When LaNi8P5 (Pmmn) is calculated with r2SCAN meta-GGA, the N_5d(EF) of La in states/(eV·La atom) is 0.56, the N_4f(EF) of La in states/(eV·La atom) is 0.17, the N_3d(EF) of Ni in states/(eV·Ni atom) is 0.56 and the N_3p(EF) of P in states/(eV·P atom) is 0.35.